Crystal; Space group; Functional; Mean distance between the tin site and the 2 closest atoms [Å]
BaAg₂SnS₂Te₂; C2; HSE06; 2.399